r2SCAN + Boltzmann transport with a constant mean free path predicts that CrB-type SrGe in Cmcm (r2SCAN structure, axes c < a < b) (remark: this method missed its lab check; so anisotropic that a polycrystal's value can lie far from the mean) has an apparent Hall density at T = 295 K based on the magnitude of the average RH of 0.651 ×10²² cm⁻³ and a Hall mobility per nm of mean free path at 295 K of 2.33 cm2/V·s.
transition-state theory on rev-vdW-DF2//r2SCAN+rVV10 gives the reaction Mo(CO)6 → MoC6O6* (in which its C bonds to the surface's O) on hydroxylated monoclinic ZrO2(-111), with 4.5 bridging OH per nm² (1.33 nm² cell, gas at 10 Pa) (remark: this method missed its lab check on sticking probabilities; with estimated vibrations) a log10 of the forward rate constant from the adsorbed state (s⁻¹) at 250 °C of 4.4.
r2SCAN gives an O atom (bonded to 2 Ga and 1 Zn; 3.47 Å from the defect) at an O vacancy (charge +2; the missing O was bonded to 1 In and 3 Zn; nearest metals Zn at 2.1 Å, In at 2.2 Å, Zn at 2.7 Å, Zn at 2.8 Å and Ga at 3.3 Å) in low-density non-crystalline InGaZnO4 (mass density 5.53 g/cm³) (remark: such values missed their lab check; a learned potential made the glass; the sign means little, as η is near 1) an oxygen-17 quadrupolar coupling C_Q of 5.17 MHz and an asymmetry ηQ of the quadrupole coupling tensor of 0.93.
r2SCAN gives interstitial H in amorphous In-Ga-Zn oxide (In:Ga:Zn = 2:3:1) (remark: a learned potential made the glass; not checked against measurements; the RPA puts such levels lower in energy) a σ[ε(+1/-1)] over sites (q = -1: hydride only) of 0.22 eV.
HSE06 predicts that Au substitutional at the Mo site of freestanding single-layer 2H-MoSe2 (remark: a lower bound, as the guest's own compounds aren't counted; not checked against measurements) has a formation energy in charge state 0, Mo-rich conditions, with Au in equilibrium with fcc Au of 5.99 eV and a formation energy in charge state 0, Se-rich conditions, with Au in equilibrium with fcc Au of 3.68 eV.
harmonic transition-state theory on r2SCAN+rVV10//rev-vdW-DF2 predicts that the reaction Mo(C2H5)Cl4* → Mo(C2H4)Cl4* + H* on Mo(110) (remark: the same calculation in rev-vdW-DF2 missed its lab check on barriers; only an estimate, as no saddle converged; a reactant or product has no intact minimum) has a log10 of the reverse rate constant in s⁻¹ at 300 °C, per site at unit coverages of 2.8.
ωB97X-D3(BJ) predicts that the gas-phase ligand exchange CuI + SiH3N(CH3)2 → Cu(N(CH3)2) + SiH3I has a length of the newly formed Cu–N bond in the first product of 1.83 angstrom, a Mayer's bond order for the new copper-nitrogen bond in the first-listed product of 0.94, a Cu Hirshfeld charge (first product) of 0.36 e, a length of the newly formed Si–I bond in the second product of 2.42 angstrom, a MBO of the newly formed Si–I bond in product 2 of 1.14 and a Si Hirshfeld charge (product 2) of 0.28 e.
ωB97M-V//r2SCAN+rVV10 predicts that adsorbed WOCl4 on clean anatase-TiO2(101) (molecular adsorption, coverage 0.86 nm⁻²) (remark: not checked against measurements; partly dissociated, with a bond stretched by over 18%; at best metastable, as a reacted form is lower in r2SCAN+rVV10) has an adsorption energy, negative when adsorption is favourable of -1.82 eV.
LDA + Kubo-Greenwood on PBEsol geometries predicts that randomly placed Al atoms on Hf sites in HfAl in Cmcm (6.2 per 100 lattice sites, or 12% of the Hf sites, atoms at rest, averaged over directions) (remark: not checked against measurements) has a residual resistivity ρ0 of 122 uOhm cm and a residual resistivity per unit defect concentration of 20 μΩ cm per % of sites.
r2SCAN gives an O atom (bonded to 1 Ga and 2 Zn at 1.83 to 1.98 Å) in a-InGaZnO (In:Ga:Zn = 1:1:2) (quenched sample no. 2, free of defects) (remark: such values missed their lab check; a learned potential made the glass) an oxygen-17 quadrupolar coupling C_Q of 4.19 MHz and an asymmetry ηQ of the quadrupole coupling tensor of 0.72.
r2SCAN molecular dynamics gives the Al PKA in Al2O3 (corundum phase, site bonded to 6 oxygen atoms, 190-atom box at 0 K, one simulation with 81 eV transferred to the atom, knock-on in the [1 -0.12 -0.88 -0.05] direction, 38° from head-on with a bonded neighbor, initial line of flight missing the aluminum atom 2.7 Å ahead by 0.8 Å) a PE at 407.78 fs, referenced to the perfect lattice of 21.96 eV.
rev-vdW-DF2 predicts that the reaction Ir(Me-amd)* → Ir* + Me-amd* on Ir(111) (Me-amd: N,N'-dimethylacetamidinate) has a dTS(Ir-N), breaking bond of 2.60 angstrom, a rigid-slab imaginary frequency at the first-order saddle point, given as a positive number of 46 cm⁻¹, a Bader charge on the adsorbate in the transition state (net) of -0.26 e and a ΔE_ZPE‡ for the forward reaction of 0.02 eV.
rev-vdW-DF2 gives AlCpCl adsorbed on Al/Sc-terminated Al3Sc(111) (remark: some starts fell apart, so it may be short-lived) a q_ads (Bader) of -0.67 e, a change in work function due to adsorption of one adsorbate per 1.16 nm² of -0.20 eV and an ω_max of the adsorbate (harmonic) of 3138 cm⁻¹.
r2SCAN+rVV10 gives a gain peak (mostly the N-H stretch of hydrogen-bonded NH bonded to Hf and Si) in the infrared difference spectrum (after less before, reacting groups only, field normal to the surface, 20 cm-1 line width) of the step N-H* + HfCp(NMe2)3 → N-Hf(C5H5)(NMe2)2* + HNMe2 on β-Si3N4(0001) surface terminated with 6.0 NH2 and 6.0 NH per nm² (1.5 nm² supercell) (remark: such values missed their lab check in r2SCAN+rVV10; the product may have lower forms) a vibrational frequency in the harmonic approximation of 3339 cm⁻¹.
harmonic transition-state theory on RPBE//rev-vdW-DF2 gives the reaction SiH2I2* → SiH2I* + I* on Co/Si-terminated CoSi(100) (remark: it probably has a faster way to split) a log10 of the reverse rate constant in s⁻¹ at 300 °C, per site at unit coverages of 7.1 and a log10 of the reactive sticking probability at 300 °C of 0.0.
transition-state theory on HSE06-D3(BJ)//r2SCAN+rVV10 gives the reaction GeH4(g) → GeH3* + H* (dissociative adsorption) at the two atoms of one dimer (bare Si and bare Si) on Si(001)-(2×1):H surface, apart from the reacting sites (surface cell area 2.36 nm²) (remark: r2SCAN+rVV10 missed its lab check on barriers) a log10 of the reaction rate per free site in s⁻¹ from the gas at 1 Torr and 400 °C of 3.4, a log10 of the reaction rate per free site in s⁻¹ from the gas at 1 Torr and 600 °C of 3.3, a log10 of the reaction rate per free site in s⁻¹ from the gas at 1 Torr and 800 °C of 3.3, a log10 of the reaction rate per free site in s⁻¹ from the gas at 1 Torr and 1000 °C of 3.3, a log10 of the surface reaction rate constant in s⁻¹, starting from the adsorbed state, at 400 °C of 10.0 and a log10 of the surface reaction rate constant in s⁻¹, starting from the adsorbed state, at 600 °C of 10.5.
LDA predicts that Ga-Y co-doped wurtzite AlN with 12.5% Ga and 12.5% Y on the cation sites (unstressed, disorder represented by a single Al36Ga6Y6N48 quasirandom cell) has a longitudinal acoustic velocity along c (open circuit) of 9.00 km s⁻¹.
PBEsol predicts that zb-AlN:Ca,Ti with Ca on 25% and Ti on 25% of cation sites (unstressed, disorder represented by a single Al24Ca12Ti12N48 quasirandom cell) (remark: not checked against measurements) has a unit-cell dimension a of 4.630 angstrom.
rev-vdW-DF2 gives the surface reaction Ti(NH3)Cl3_ads → Ti(NH3)Cl2_ads + Cl_ads on TiN(100), N/Ti termination (remark: this method missed its lab check) an Ea from the adsorbed reactant of 0.99 eV.
unimolecular rate theory on CCSD(T)//PBE0-D3(BJ) predicts that gaseous CHF3 (10 Pa mixed with 100 Pa of N2) (remark: the same calculation in ωB97M-V missed its lab check on main-group rates) has a common logarithm of the total one-step unimolecular decomposition rate constant, in s⁻¹, at 100 °C of -29.4, a common logarithm of the total one-step unimolecular decomposition rate constant, in s⁻¹, at 200 °C of -20.4, a common logarithm of the total one-step unimolecular decomposition rate constant, in s⁻¹, at 300 °C of -14.7 and a common logarithm of the total one-step unimolecular decomposition rate constant, in s⁻¹, at 400 °C of -10.6.
LAK on r2SCAN geometries gives an O atom (bonded to 1 In, 1 Ga and 1 Zn; 3.32 Å from the defect) at interstitial H (charge -1; as H on metal; nearest metals Ga at 1.6 Å, Zn at 2.6 Å, Zn at 2.9 Å, Zn at 3.0 Å and Zn at 3.0 Å) in amorphous In-Ga-Zn oxide (In:Ga:Zn = 1:1:4) (remark: such values missed their lab check; a learned potential made the glass; usually not the lowest form at this charge) an oxygen-17 quadrupolar coupling C_Q of 4.90 MHz.
PBEsol + Boltzmann transport with a constant relaxation time gives GaSc3C in Pm-3m, cubic (at the r2SCAN equilibrium geometry) (remark: the same calculation in r2SCAN missed its lab check on Hall coefficients for a constant mean free path; its Fermi surface is small, so slight doping could change this greatly) a normal Hall coefficient at 295 K (low field, negative for n-type conduction) of -308 ×10⁻¹⁰ m³/C.
HSE06-D3(BJ)//r2SCAN+rVV10 gives the reaction Cl* + H* → HCl(g) (recombinative desorption; both atoms leave one Ge atom) with both atoms from the first of two neighbouring top atoms that aren't dimerised (GeH-Cl and GeH-H) on otherwise H-covered Si(001)-2×1, with its top two layers of Ge (surface cell area 2.36 nm²) (remark: r2SCAN+rVV10 missed its lab check on barriers) a barrier height of 1.94 eV and an activation energy of the reverse reaction starting from the adsorbed products of 0.77 eV.
harmonic transition-state theory on optB88-vdW//rev-vdW-DF2 gives the reaction Si2H6* → SiH3SiH2* + H* on Si-terminated tetragonal MoSi2(112) precovered with 7.3 O per nm² (1.24 nm² cell) (remark: the same calculation in rev-vdW-DF2 missed its lab check on clean surfaces' barriers; the surface itself rearranges; the layer rearranges into a lower form than its reference; the layer has a lower arrangement that the search missed; counts from the reactant's rearranged layer; may include a further rebuilding of the surface; a lower path may have been missed) a base-10 logarithm of the forward reaction rate constant in s⁻¹ at 200 °C of 8.0, a base-10 logarithm of the forward reaction rate constant in s⁻¹ at 300 °C of 8.8, a base-10 logarithm of the forward reaction rate constant in s⁻¹ at 400 °C of 9.4 and a log10 of the reverse rate constant in s⁻¹ at 300 °C, per site at unit coverages of 3.0.